Computed values

We ran HISS on an O vacancy with added N near the interface of orthorhombic Hf0.5Zr0.5O2(100) on amorphous SiO2 (0.3 Å into the orthorhombic Hf0.5Zr0.5O2 from interface 1) (remark: one site in one model; a metastable level in HSE06; includes a wider rearrangement of the stack; the same calculation in HSE06 missed its lab check) and found that its trap level Et(+3/+2) referenced to EV of orthorhombic Hf0.5Zr0.5O2 is 2.83 eV, its trap level Et(+2/+1) referenced to EV of orthorhombic Hf0.5Zr0.5O2 is 2.65 eV and its trap level Et(+1/0) referenced to EV of orthorhombic Hf0.5Zr0.5O2 is 2.77 eV.